DFT results

Task: estimate the r2SCAN+D3(BJ)-ATM result for a neutral missing ruthenium atom (v_Ru) (site 3 of 3) in Al4CuRu3 (P4/mmm) (supercell size: 32 atoms, reference: pure elements).
Answer: formation energy 1.56 eV